Computed values

amorphous SiO2 with 4.1 OH per nm², carrying the product of O-H* + RuCp2 → O-Ru(C5H5)* + CpH, reaction Ru(C5H5)* + H2 → RuH(C5H5)* + H* (with that H on an atom that held the fragment), 1.45 nm² slab cell, gas phase at 10 Pa | transition-state theory on HSE06-D3(BJ)//r²SCAN+rVV10 (remark: not checked against measurements; one patch of a glass that a learned potential made; the precursor's own reaction is doubtful; the slab has a lower form) | common logarithm of the forward reaction rate coefficient (per second, from the adsorbed state) at 250 °C: 4.9
gas-phase ligand-exchange reaction RuF5 + Al(CH3)3 → Ru(CH3)F4 + Al(CH3)2F | ωB97X-D3(BJ) | length of the reacting Ru–F bond in the first reactant: 1.83 Å | Mayer bond order (MBO) of the reactive Ru–F bond in the first reactant: 0.89 | first reactant's Hirshfeld charge on ruthenium: 1.02 e | bond distance d(Al–C) (reactant 2, reacting bond): 1.96 Å | Al-C Mayer BO (reacting bond, reactant 2): 1.05 | charge on the aluminum centre in the second reactant by Hirshfeld partitioning: 0.59 e
bare monoclinic HfO2(-111), ordered monolayer of the amine C4H11N (R-NH2 → RNH2*, R = butyl) | BEEF-vdW on rev-vdW-DF2 geometries (remark: not checked against measurements; a small difference, which magnifies errors) | reaction energy ΔE_r per molecule inserted into the monolayer (from 2.29 to 4.58 molecules/nm², negative if downhill): -0.7 eV
gas-phase reaction GaI3 + H2S → GaI2(SH) + HI | ωB97M-V//PBE0-D3(BJ) (remark: not checked against measurements; the barrier from the reactants' complex may be much higher) | one-step activation enthalpy at 298 K relative to the separated reactants: 38.6 kJ mol⁻¹ | single-step Gibbs energy of the transition state relative to separated reactants at 298 K and 1 bar: 81 kJ mol⁻¹ | single-step Gibbs energy of the transition state relative to separated reactants at 500 K and 1 bar: 111 kJ mol⁻¹ | single-step Gibbs energy of the transition state relative to separated reactants at 700 K and 1 bar: 141 kJ mol⁻¹
the gas-phase abstraction Ti(CH3)Cl3 + H → Ti(CH3)Cl2 + HCl | ωB97X-D3(BJ) | ΔS‡ (298 K, 1 bar, doublet path, vs. separated reactants): -83.4 J/(mol K) | ΔZPE‡ (doublet, relative to separated reactants): 6.0 kJ mol⁻¹
hydrolytic cleavage of the silicon–carbon bond of the low-k organosilicate model compound Si(OH)F2-CH3 by H3O⁺ in aqueous acid, 3 additional explicit water molecules, 1 M etchant, associative mechanism | LC-ωPBE-D3(BJ)/SMD//B3LYP-D4 (remark: this method missed its lab check; the change with temperature is unreliable; probably too high, as the hydronium must stay beside the bond) | base-10 logarithm of the per-bond Eyring rate in s⁻¹ at 80 °C and an etchant concentration of 1 mol L⁻¹: -16.6 | base-10 logarithm of the per-bond Eyring rate in s⁻¹ at 160 °C and an etchant concentration of 1 mol L⁻¹: -12.9
gaseous CoI3 | ωB97M-V//PBE0-D3(BJ) (remark: spin-contaminated; a ground state's spin is unsure; the program warned about an electronic state) | energy of the quintet relative to the triplet: 20.9 kJ/mol
splitting of CH2CNC* into co-products CH2C* and CN* on the (0001) face of cobalt | harmonic transition-state theory on rev-vdW-DF2 (remark: this method missed its lab check on barriers) | log10(k_1/s⁻¹), forward step, T = 200 °C: 10.4 | log10(k_1/s⁻¹), forward step, T = 300 °C: 11.0 | log10(k_1/s⁻¹), forward step, T = 400 °C: 11.4 | log10 of the reverse rate constant in s⁻¹ at 300 °C, per site at unit coverages: 3.2
a-In–Ga–Zn–O with cation ratio In:Ga:Zn = 2:1:1, O atom (neighbours Ga at 1.80 Å (which has 4 O), Zn at 1.91 Å (4 O), In at 2.19 Å (5 O); 2.47 Å from the defect) at interstitial H (charge -1; as H on metal; nearest metals In at 1.8 Å, Zn at 2.0 Å, In at 2.8 Å, In at 2.9 Å and Ga at 2.9 Å) | r2SCAN (remark: not checked against measurements; a learned potential made the glass; usually not the lowest form at this charge; without the cell's charged background, about 0.2 eV higher per unit of positive charge; with the core hole its sign may differ) | initial-state O 1s core-level binding energy shift relative to the O average in the defect-free film: -0.44 eV | defect-induced initial-state shift in the O 1s binding energy of the same atom: -0.72 eV
CuAu-type LiBi, geometry optimized at the r²SCAN level | r²SCAN + Boltzmann transport with a constant mean free path (remark: not checked against measurements) | orbital MR (B ⊥ I, Bλ = 100 T nm, three-axis average): 1.2 % | orbital MR (B ⊥ I, Bλ = 1000 T nm, three-axis average): 28 % | ordinary (orbital) longitudinal magnetoresistance averaged over three axes at a field–mean-free-path product of 100 T nm: 0.25 % | ordinary (orbital) longitudinal magnetoresistance averaged over three axes at a field–mean-free-path product of 1000 T nm: 5.6 %
CH3C(CH)C(CH2)CH3 adsorbed on the Ru(10-15) surface | rev-vdW-DF2 | d_min(C–Ru), adsorbate C to surface Ru: 2.11 Å | d_min(H–Ru), adsorbate H to surface Ru: 1.77 Å | r(C–H) within the adsorbate: 1.25 Å | longest C–C bond in the adsorbed species: 1.52 Å
Mo(110) (clean surface), Al atom (bonded to 2 C and Cl, and to 3 Mo of the surface) of intact adsorbed AlMe2Cl, adsorbed at an areal density of 0.89/nm² | PBEsol ΔSCF on r²SCAN+rVV10 geometries (remark: its lab check passed, but had no case like this; its calibration, in a metal, may not carry over; at best metastable, as a reacted form is lower) | Al 2p3/2 binding energy (referenced to the Fermi level, calibrated to one measured line): 72.75 eV
monoclinic ZrO2, Ge_Zr, net magnetization 1 μB (q = -1), 0 μB (q = -2) | DD-r²SCAN + one-dimensional multiphonon theory with HSE06 coupling (remark: one charge is never the lowest (negative U); such values missed their lab check badly, and real capture can be far faster) | direct multiphonon electron capture cross-section at room temperature, charge state -1: 5.6e-18 cm²
α-Al2O3, nearest-neighbor V_O–V_O pair, most stable geometry for each charge state | HSE06 (remark: not checked against measurements) | algebraically smallest eigenvalue of P_ij, the elastic dipole tensor, in the +2 charge state with E_F at the valence-band edge (positive if the crystal expands): -4.8 eV | P_2 (principal elastic dipole components ordered P_1 ≤ P_2 ≤ P_3, positive = expansive), q = +2, E_F = E_VBM: 2.2 eV | maximum eigenvalue of the elastic dipole tensor P_ij for q = +2 and E_F = E_VBM (positive = expansive): 16.7 eV
clean (110) surface of NiAl, surface Al atom (bonded to 6 Ni and 4 Al, and to S of the adsorbate; level with the adsorbate-free surface's top heavy atom; one of 2 alike) beside reacted COS (split into CO (on Ni) and S (on Al and Ni)), adsorbed at an areal density of 1.08/nm² | r²SCAN+rVV10 (remark: other products may be lower) | shortest Al–Ni bond: 2.46 Å | largest bond length d(Al–Ni): 2.56 Å | min. Al-Al bond distance: 2.88 Å | max. Al-Al bond distance: 2.97 Å | substrate–adsorbate bond distance d(Al–S): 2.47 Å
the transition state of the gas-phase reaction Hf(CH3)2Cp2 + Si(NH2)4 → Hf(NHSi(NH2)3)(CH3)Cp2 + CH4, singlet path; second reactant: a molecular model of an amino group; surface modeled: silicon nitride | ωB97X-D3(BJ) | length of the forming H–C bond: 1.42 Å | MBO of the forming H–C bond: 0.45
amorphous Sc2O3, reaction Sc-O + H2O → Sc-OH + H-O of one molecule with one Sc-O bond, at one 2.14 Å bond picked as typical, with the attacked Sc bonded to 6 O, and the leaving O to 4 Sc at angles of 97°, 98° and 118° to the bond | PBE0-D3(BJ) on r²SCAN+rVV10 geometries (remark: barely checked against measurements; a learned potential made the glass; other bonds change too; probably about 0.2 eV too low, to judge by coupled cluster on molecules; the search is unsure in glasses with a metal; the attacked bond doesn't fully break) | transition state energy E_TS (referenced to the free gas and pristine glass): 1.63 eV | activation energy E_a from the lowest-energy pre-reaction state at the bond: 0.20 eV
reaction Rh(acac)3* → Rh(CH3C(O)CHC(CH2)O)(acac)2* + H* on Si-terminated MnP-type RhSi(011) (axes b < a < c), acac: acetylacetonate | RPBE//rev-vdW-DF2 (remark: the barrier may be too low, as DFT didn't follow the whole path) | E_a,app (from the gas-phase reactant): 1.98 eV
polar orthorhombic (Pca21) Hf0.5Zr0.5O2 with Al on 12.5% of the cation sites, Si on 6.25% of the cation sites and compensating vacancies on 3.12% of the O sites, stress-free, one quasi-random Hf13Zr13Al4Si2O62 cell | HSE06 (remark: not checked against measurements; the polar phase is strongly distorted) | orientationally averaged ε_∞: 4.26
wet-chemical oxidation of the In-As bond in InAs (In(OH)2(H2O)-AsH2 cluster) by aqueous H2O2 containing H3O⁺, multi-step oxidation pathway, 3 extra explicit waters, 1 mol L⁻¹ pre-associated etchant | ωB97M-V/SMD//B3LYP-D4 (remark: this method missed its lab check; the vibrations don't confirm a saddle; includes the metal's uptake of water; the metal may hold too few waters) | ΔG(TS4) vs. separated reactants (In–As cleavage, 25 °C): -310.0 kJ mol⁻¹
Na_Ta in a-TaC, averaged over the different sites | RPBE on r²SCAN geometries (remark: not checked against measurements; a learned potential made the glass; some hops end in hardly any well; only 2 sites gave a value; sites were chosen for an easy hop of the host's atom) | activation barrier for a jump into an adjacent vacant Ta site: 0.54 eV
Ir (Fm-3m), free-standing 1.16 nm thick (100) film, 6 atomic layers, with 6.7 N atoms/nm² adsorbed in an ordered layer on the top face | r2SCAN (remark: the adsorbed layer is unstable against desorbing as molecules) | adsorption height of N relative to the highest film atom: 0.84 Å | shortest N–Ir adsorbate–substrate distance: 2.10 Å
free-standing wz-GaN(11-20) (bulk space group P6_3mc, thickness of 10 cation layers), 1 NH3 adsorbed on each surface per 29 Å² cell | r²SCAN+rVV10 (remark: not checked against measurements) | film-center polar displacement along the bulk polar direction divided by the bulk polar displacement: 100 % | magnitude of the in-plane cation–anion polar displacement at the film center: 0.640 Å | magnitude of the out-of-plane cation–anion polar displacement at the film center: 0.000 Å
dimerized Si(100) slab (2×1 reconstruction, one terminal H per dimer atom), band of the C-C stretch of CH bonded to two C and Hf (2 modes per cell) at the reacting site after the step Si-H* + HfCp(NMe2)3 → Si-Hf(C5H5)(NMe2)2* + HNMe2, computational cell 1.2 nm² in area | r²SCAN+rVV10 (remark: the product may have lower forms) | d_avg of the bonds involved in the stretching mode: 1.416 Å | Cartesian harmonic force constant k coupling the two atoms along their bond: 29.0 eV/Å² | relative weight of the specified vibration in the band: 72 %